Calculations on tetragonal Ga2GePo (space group #122) with r2SCAN+rVV10 yield a mean atomic volume of 27 Å³ per atom.
With r²SCAN, we obtain for MgPtGa3 (space group I4mm) a mean atomic volume of 18 Å³ per atom.
Calculations on tetragonal Ga5Sc4Y (space group #123) with r²SCAN yield a mean atomic volume of 19 Å³ per atom.
With r²SCAN, we obtain for Sc2MnRu3 (space group P63/mmc) a mean atomic volume of 16 Å³ per atom.
Calculations on orthorhombic CuCaSrGe2Si (space group #69) with r²SCAN yield a mean atomic volume of 22 Å³ per atom.
Calculations on hexagonal Ga3IrTa2 (space group #194) with r²SCAN yield a mean atomic volume of 15 Å³ per atom.
With r2SCAN+rVV10, we obtain for Hg3GeS2F6 (space group P-3m1) a mean atomic volume of 18 Å³ per atom.
Calculations on PbSnV2O8 (space group C2/m) with r²SCAN yield a mean atomic volume of 15 Å³ per atom.